Calculations on Y$_2$FeCrO$_6$ (space group P2$_1$/c) with HSE06 yield a calculated energy band gap of 3.1 eV.
Calculations on Ag(C$_8$H$_6$ON$_4$S)(PF$_6$) (space group Cm) with HSE06 yield a calculated energy band gap of 2.7 eV.